Compound; Space group; Theory; Remark; Result; expt.
1T-VSe2; P-3m1; vdW-DF2; the same as without the splitting, since it is a metal in vdW-DF2; highest zone-center phonon frequency with LO-TO splitting 262 cm⁻¹; -
perovskite KMgF3; Pm-3m; LDA; -; highest zone-center phonon frequency with LO-TO splitting 595 cm⁻¹; -
rock-salt NbC; Fm-3m; optB88-vdW; the same as without the splitting, since it is a metal in optB88-vdW; highest zone-center phonon frequency with LO-TO splitting 513 cm⁻¹; -
rock-salt AgBr; Fm-3m; PBE; -; "highest zone-center phonon frequency with LO-TO splitting 115 cm⁻¹; LO phonon frequency at Γ 115 cm⁻¹"; zone-centre LO phonon 17 meV
cubic spinel Cr2CdO4; -; PBEsol; -; highest zone-center phonon frequency with LO-TO splitting 663 cm⁻¹; -
AlN; -; RPBE; -; highest zone-center phonon frequency with LO-TO splitting 869 cm⁻¹; zone-centre LO phonon 112.8 meV, or 909.8 cm⁻¹ (wurtzite, A1 (Γ1))
rock-salt LiBr; -; B3LYP; -; "highest zone-center phonon frequency with LO-TO splitting 313 cm⁻¹; LO phonon frequency at Γ 313 cm⁻¹"; zone-centre LO phonon 325 cm⁻¹ (NaCl type, infrared reflectivity oscillator fit)
V4KO10; Cmcm; r2SCAN+D3; the same as without the splitting, since it is a metal in r²SCAN+D3; highest zone-center phonon frequency with LO-TO splitting 1083 cm⁻¹; -
tetragonal Na3PS4; P-421c; revPBE; -; highest zone-center phonon frequency with LO-TO splitting 536 cm⁻¹; -
1T-ZrSe2; P-3m1; LDA; the same as without the splitting, since it is a metal in LDA; highest zone-center phonon frequency with LO-TO splitting 251 cm⁻¹; -
rock-salt YbS; -; AM05; the same as without the splitting, since it is a metal in AM05; highest zone-center phonon frequency with LO-TO splitting 237 cm⁻¹; zone-centre LO phonon 276 cm⁻¹ (77 K, IR)
zero-dimensional perovskite PbCs4Br6; R-3c; r2SCAN0; -; highest zone-center phonon frequency with LO-TO splitting 128 cm⁻¹; -
PtSe2; P-3m1; RPBE; it relaxed far from the starting structure; highest zone-center phonon frequency with LO-TO splitting 219 cm⁻¹; -
rock-salt RbBr; Fm-3m; r2SCAN+D3; -; "highest zone-center phonon frequency with LO-TO splitting 129 cm⁻¹; LO phonon frequency at Γ 129 cm⁻¹"; zone-centre LO phonon 3.804 THz
HoPO4; I41/amd; revPBE; -; highest zone-center phonon frequency with LO-TO splitting 1124 cm⁻¹; -
Al14Ca12O33; I-4; PBE; -; highest zone-center phonon frequency with LO-TO splitting 893 cm⁻¹; -
MnBiO3; C2/c; PBE+U; -; highest zone-center phonon frequency with LO-TO splitting 581 cm⁻¹; -
zincochromite (Cr2ZnO4); -; PBEsol; -; highest zone-center phonon frequency with LO-TO splitting 668 cm⁻¹; -
K2CrO4; Pnma; PBE+U; -; highest zone-center phonon frequency with LO-TO splitting 956 cm⁻¹; -
2H-WSe2; P63/mmc; B3LYP; it relaxed far from the starting structure; highest zone-center phonon frequency with LO-TO splitting 302 cm⁻¹; -
AlSb; F-43m; r2SCANh; -; "highest zone-center phonon frequency with LO-TO splitting 339 cm⁻¹; LO phonon frequency at Γ 339 cm⁻¹"; zone-centre LO phonon 340 cm⁻¹ (300 K)
fluorite-type SrCl2; -; r2SCANh; -; "highest zone-center phonon frequency with LO-TO splitting 228 cm⁻¹; LO phonon frequency at Γ 228 cm⁻¹"; zone-centre LO phonon 228 cm⁻¹ (fluorite, F1u mode, infrared)
ZnO; -; PBEsol, harmonic, on the crystal relaxed again in that; -; highest zone-center phonon frequency with LO-TO splitting 537 cm⁻¹; zone-centre LO phonon 72 meV (wurtzite)
AlTa4C3 MAX phase; -; r2SCAN0; the same as without the splitting, since it is a metal in r²SCAN0; highest zone-center phonon frequency with LO-TO splitting 732 cm⁻¹; -